Compound, System, Theory, Remark, Vacancy–Zn distance (3 nearest Zn atoms) [Å], Distance of the 4th nearest zinc atom from the vacant lattice site [Å]
ZnO (zinc(II) oxide), "vacant O lattice site, defect charge of +2", DFT-HSE06, a lower structure may have been missed; this charge state may not be the stable one, 2.41, 2.51